Computed values

HSE06 predicts that an yttrium-for-lanthanum substitution (YLa) in La3Pt4 (space group R-3, no. 148) (1/12 substitution) has a density of states within about 0.4 eV of the Fermi energy of 0.411 states/eV per atom.

r2SCAN predicts that Pb substituting for Al in TiMnFeAl (space group F-43m) (1 in 8) (remark: doubtful) has a density of states within about 0.4 eV of the Fermi energy of 0.566 states/eV per atom, a spin polarization near the Fermi level of -13.31 %, a cell spin magnetic moment of 33.8 μB and a largest local magnetic moment (spin contribution) of 3.422 μB.

r2SCAN predicts that Ti3Co (space group Cmcm) has a density of states within about 0.4 eV of the Fermi energy of 1.200 states/eV per atom.

PBEsol gives Ru5PdGa6 (space group Immm, no. 71) a density of states within about 0.4 eV of the Fermi energy of 0.668 states/eV per atom, a Voigt–Reuss–Hill shear modulus of 97.42 GPa, a modulus of elasticity (Hill average) of 254.3 GPa, a VRH Poisson's ratio of 0.305, a longitudinal wave velocity of the polycrystalline aggregate of 5.728 km s⁻¹ and a transverse elastic wave velocity in the polycrystal of 3.033 km s⁻¹.

HSE06 predicts that a zinc-for-nickel substitution (ZnNi) in MnNi2Al4 (space group R-3m, no. 166) (1/8 substitution) (remark: doubtful: the cells may be in different spin or electronic states, so their differences needn't come from the stated change) has a density of states within about 0.4 eV of the Fermi energy of 0.245 states/eV per atom, a spin polarization near the Fermi level of -2.02 % and a cell spin magnetic moment of 11.66 μB.

SCAN+rVV10 predicts that a neutral magnesium antisite on the nickel site (MgNi) in MgScNi4 (space group F-43m, no. 216) (24-atom host supercell) has a density of states within about 0.4 eV of the Fermi energy of 0.713 states/eV per atom.

PBEsol predicts that Y8Zn2In (space group C2/m) has a density of states within about 0.4 eV of the Fermi energy of 0.942 states/eV per atom.

rVV10 predicts that a nitrogen-for-sulfur substitution (NS) (site 5 of 10) in Ta2NbMo2S10 (space group P1, no. 1) (1/20 substitution) has a density of states within about 0.4 eV of the Fermi energy of 0.376 states/eV per atom.

optPBE-vdW predicts that Zr4IrGa (space group P4/mcc, no. 124) has a density of states within about 0.4 eV of the Fermi energy of 1.233 states/eV per atom.

HISS predicts that LaCo4Al (space group P-6m2) (remark: doubtful: the cell isn't fully relaxed) has a density of states within about 0.4 eV of the Fermi energy of 0.402 states/eV per atom, a spin polarization near the Fermi level of -15.37 % and a largest local magnetic moment (spin contribution) of 2.369 μB.

rVV10 predicts that a neutral palladium vacancy (VPd) (site 1 of 4) in Pd9CuIn2 (space group P4/mmm, no. 123) (24-atom host supercell) has a density of states within about 0.4 eV of the Fermi energy of 0.802 states/eV per atom.

PBEsol gives a lanthanum-for-barium substitution (LaBa) (site 1 of 3) in Ba6Ga2O (space group P21/c, no. 14) (1/24 substitution) a density of states within about 0.4 eV of the Fermi energy of 0.902 states/eV per atom.

r2SCAN gives a platinum-for-hafnium substitution (PtHf) in 1T-HfTe2 (space group P-3m1, no. 164) (1/9 substitution) a density of states within about 0.4 eV of the Fermi energy of 0.223 states/eV per atom.

PBEsol gives a neutral Ir vacancy (next to 4 Ir and 8 Nb) in Nb4Ir3Rh (space group Pmmm) (32-atom cell) a density of states within about 0.4 eV of the Fermi energy of 0.842 states/eV per atom.

rev-vdW-DF2 gives Ta5Ru6Pt (space group C2/m) a density of states within about 0.4 eV of the Fermi energy of 0.620 states/eV per atom.

r2SCAN predicts that a neutral Mo vacancy (site 4 of 4) in Nb3Mo13 (space group Pm-3m) (32-atom cell) (remark: doubtful) has a density of states within about 0.4 eV of the Fermi energy of 0.595 states/eV per atom.

r²SCAN-L gives a silicon-for-phosphorus substitution (SiP) (next to 3 Al and 1 In) in InAl2P2Sb (space group P3m1, no. 156) (x_Si = 25%) a density of states within about 0.4 eV of the Fermi energy of 0.176 states/eV per atom.

HSE06 gives Sn substituting for Ga (5-fold site) in LaIrPtGa2 (space group Cmme) (1 in 12) a density of states within about 0.4 eV of the Fermi energy of 0.429 states/eV per atom.

r2SCAN gives a neutral silver vacancy (VAg) in Pd3AgCu2 (space group P4/mmm, no. 123) (24-atom host supercell) (remark: doubtful) a density of states within about 0.4 eV of the Fermi energy of 1.113 states/eV per atom.

v2-sregTM gives Al12Si (space group Im-3) (remark: doubtful) a density of states within about 0.4 eV of the Fermi energy of 0.439 states/eV per atom.

PBEsol gives Ba2SrGa (space group P4/mmm, no. 123) a density of states within about 0.4 eV of the Fermi energy of 1.042 states/eV per atom.

LDA gives In substituting for Ag (site 3 of 3) in Ag3Cu3Al (space group R3m) (1 in 12) a density of states within about 0.4 eV of the Fermi energy of 0.291 states/eV per atom.

r²SCAN+D3(BJ) predicts that a neutral silver vacancy (VAg) (next to 8 Ag, 4 Mg and 2 Y) in MgY2Ag5 (space group I4/mmm, no. 139) (32-atom host supercell) has a density of states within about 0.4 eV of the Fermi energy of 0.514 states/eV per atom.

r2SCAN predicts that a neutral bismuth antisite on the antimony site (BiSb) in Sc2SbBi (space group R-3m, no. 166) (28-atom host supercell) has a density of states within about 0.4 eV of the Fermi energy of 0.175 states/eV per atom.